Calculated properties

With r2SCAN, we obtain for a (0 1 0)-oriented surface of IrSiY (Pnma, no. 62) (8.4 Å thin film) a surface energy of 1.77 J/m².

Calculations on a (1 1 1)-oriented surface of Br6Fr2Pd (Fm-3m, no. 225) (12.4 Å thin film) with r2SCAN+D3(BJ)+SOC yield an electron affinity of 5.04 eV.